Simulation summary

According to GGA-PBEsol, ReMnSi in Pnma has a μ_0M (PBEsol) of 0.00 T.